Calculated properties

rhombohedral indium gallium magnesium oxide (InGaMgO4) (R3m); PBEsol; lowest optical phonon at the zone centre (negative if imaginary): 98.01 cm⁻¹; mean electronic relative permittivity: 4.014; long-wavelength refractive index (mean over directions): 2.003; birefringence (extraordinary less ordinary index): -0.054
tetragonal hafnium niobium nitride (HfNb4N5) (I4/m); PET-OMAD-S (machine-learned potential); lowest optical phonon at the zone centre (negative if imaginary): 99.05 cm⁻¹